At the GGA-PBEsol level, a (110) film of NbC (about 13 Å thick, with V for the outermost Nb) shows a density of states within about 0.2 eV of the Fermi level of 0.512 states/eV per atom. At the GGA-PBEsol level, the ordered W0.5Mo1.5N (1 0 0) surface (Imm2) (4.2 Å thick) (remark: doubtful) shows a density of states within about 0.2 eV of the Fermi level of 0.923 states/eV per atom. At the WC level, the In2Ga (0 0 1) surface (I4/mmm) (18.9 Å thick) shows a density of states within about 0.2 eV of the Fermi level of 0.419 states/eV per atom. According to r²SCAN, TaW (Cmmm) has a density of states within about 0.2 eV of the Fermi level of 0.725 states/eV per atom and a mean Fermi velocity of 6.557 10⁵ m/s. According to GGA-PBE, GeBi2S2Te2 (R-3m) has a density of states within about 0.2 eV of the Fermi level of 0.055 states/eV per atom. At the r²SCAN level, the NiCuAl (0 1 0) surface (Imm2) (8.3 Å thick) shows a density of states within about 0.2 eV of the Fermi level of 0.487 states/eV per atom. According to GGA-PBE, InGaNAs (P3m1) has a density of states within about 0.2 eV of the Fermi level of 0.113 states/eV per atom. At the r2SCAN+rVV10 level, the NiAl5 (0 0 1) surface (P2/m) (6.5 Å thick) (remark: doubtful) shows a density of states within about 0.2 eV of the Fermi level of 0.457 states/eV per atom. According to PBE+D3(BJ), a sheet of WMoTe4 (Pmn21) (2 layers) has a density of states within about 0.2 eV of the Fermi level of 0.239 states/eV per atom. According to r²SCAN, the (11-20) surface of alpha-CTa2 (P-3m1) (4.6 Å film) has a density of states within about 0.2 eV of the Fermi level of 0.721 states/eV per atom. According to r2SCAN+rVV10, molybdenum mononitride (P63/mmc) has a density of states within about 0.2 eV of the Fermi level of 0.362 states/eV per atom. At the r²SCAN level, the diruthenium phosphide (1 1 1) surface (Fm-3m) (12.7 Å thick) shows a density of states within about 0.2 eV of the Fermi level of 1.222 states/eV per atom.